Computed values

Compound  Symmetry  Case  Method  Result
GdGa2AlO6  Cm, no. 8  at the lattice parameters of InGa2AlO6  GGA-PBE  total magnetic moment per atom 0.70 μB/atom
ordered CdIn1.5Ga0.5O4  R-3m, no. 166  -  GGA-PBE  calculated minimum direct band gap 0.982 eV